{"formula": "BaMgH4", "sg": "Cmcm", "xc": "rev-vdW-DF2", "density [g/cm³]": 3.44, "energy above competing phases [meV/atom]": 6}
{"formula": "CHFClI system", "xc": "Quantum ESPRESSO (B86bPBE-XDM)", "lattice energy [kJ/mol]": 43.4, "molar volume [cm³/mol]": 63.2, "density [g/cm³]": 3.08}
{"formula": "TlBe₂F₅ (thallium beryllium fluoride)", "sg": "P321", "xc": "HSE06", "calculated least direct gap [eV]": 6.84}
{"formula": "Na₂ZrF₆ (sodium zirconium fluoride)", "sg": "Pmn2₁", "xc": "PBEsol", "formation energy [eV/atom]": -3.36}